First-principles data

DD-RSH-CAM predicts that C_O in quartz (silica) (P3221) (remark: this charge state isn't settled) has a minimum C–Si interatomic distance in charge state -1 of 1.74 Å, a distance of the C atom from the lattice site, charge -1 of 0.38 Å, a minimum C–Si interatomic distance in charge state -2 of 1.74 Å and a distance of the C atom from the lattice site, charge -2 of 0.54 Å.